r2SCAN meta-GGA predicts that the (112) surface of kesterite-type copper zinc germanium sulfide (remark: may be polar) has a surface energy of 0.6 J/m². r2SCAN meta-GGA predicts that the (103) surface of chalcopyrite MgSiSb₂ (remark: may be polar) has a surface energy of 0.6 J/m². r2SCAN meta-GGA predicts that the (01-13) surface of Ta2WC3 (P-3m1) has a surface energy of 1.8 J/m². r²SCAN+rVV10 predicts that the (210) surface of LiHgIn₃Bi₄ (P4̄3m) has a surface energy of 0.5 J/m². r2SCAN meta-GGA gives the (011̄8) surface of Co₃Cu₅ (R3̄m) a surface energy of 1.8 J/m². r2SCAN meta-GGA predicts that the (010) surface of V₂SiO₄ (Fddd) has a surface energy of 0.9 J/m². r2SCAN meta-GGA predicts that the (100) surface of BaSO4 (I-4) has a surface energy of 0.4 J/m². r2SCAN meta-GGA gives the (010) surface of SrLaYHfO6 (P21) a surface energy of 1.3 J/m². r2SCAN meta-GGA predicts that the (01-12) surface of WRe3C2 (P3m1) has a surface energy of 3.9 J/m². r²SCAN+rVV10 gives the (211) surface of Li₆SbH₂I (Fm3̄m) a surface energy of 0.5 J/m². r2SCAN meta-GGA predicts that the (321) surface of CaPd₃Ti₄O₁₂ (Im3̄) has a surface energy of 1.3 J/m². r2SCAN meta-GGA predicts that the (100) surface of Ni₄PdPt (P4/mmm) has a surface energy of 2.2 J/m².